DFT results

Formula & Symmetry & System & Theory & Average DOS within approximately ±0.4 eV of the Fermi level [states/eV per atom] \\
\hline
tetragonal Ca$_{2}$Pd$_{3}$AuGa$_{4}$ & P$\bar{4}$m2 & neutral point defect Au$_\text{Ca}$, 30-atom host supercell & HISS & 0.373 \\